| compound | symmetry | case | theory | remark | highest Γ-point phonon frequency [cm⁻¹] |
|---|---|---|---|---|---|
| SrNiSeO6 | P312, #149 | at p = 2 GPa | SG4 | without LO-TO splitting | 708 |
| AsH | Ama2, #40 | - | vdW-DF2 | without LO-TO splitting | 2017 |
| CdSiN2 | I-42d | - | PBEsol | without LO-TO splitting | 895 |
| BaZnMgTe3 | Cmcm, #63 | - | PBEsol | without LO-TO splitting | 285 |
| D022 NbGa3 | - | +1.6% strain along [001], no Poisson relaxation | PBEsol | without LO-TO splitting | 249 |
| Na2SICl3Br2 | Fmm2 | - | MACE-MPA-0+D3(BJ) (machine-learned potential) | doubtful: it relaxed to a cell whose proportions differ from the given one's by over 8%; without LO-TO splitting | 286 |
| α-oxygen (O) | - | at p = 3 GPa | sX-LDA | without LO-TO splitting | 1837 |
| LuTaN2 | P63/mmc | - | PET-MAD-S 1.6 (machine-learned potential) | without LO-TO splitting | 675 |